1. single absorbed water molecule in amorphous InGaZnO<sub>4</sub> (as H2O or 2 OH), at a site beside a void where it rests at charge 0 as two hydroxyls, with O bonded to In at 2.15 Å, In at 2.25 Å, Ga at 2.27 Å, and O bonded to Zn at 2.05 Å, Zn at 2.12 Å, In at 2.38 Å: HSE06 (relaxed in HSE06) (remark: a learned potential made the glass; not checked against measurements, and a related check on crystals missed; one site in one model) E(2 OH) − E(intact molecule) -0.17 eV